Simulation summary

crystal & space group & case & theory & remark & result \\
\hline
HfPt4Se9Te & P3m1 & +1.6% biaxial strain in the (0001) plane & GFN1-xTB (tight binding) & doubtful: it relaxed to a cell whose proportions differ from the given one's by over 8% & electronic DOS in a window of about ±0.4 eV centered on the Fermi energy 0.613 states/eV per atom; energy relative to the unstrained structure 2.693 meV per atom; average in-plane normal stress (+ tensile, − compressive) 1.426 GPa \\
Ag$_2$O$_5$Se$_2$Sr$_3$Y$_2$ & I4/mmm & - & SevenNet-l3i5 (machine-learned potential) & - & ΔE$_f$ -2.3 eV/atom \\
Ag$_2$InMg & Fm$\bar{3}$m & - & PET-MAD-S 1.6 (machine-learned potential) & - & mean atomic volume 19 Å^3/atom \\
scheelite SrWO4 & I41/a & - & r2SCAN+rVV10 & - & mean atomic volume 14 Å^3/atom \\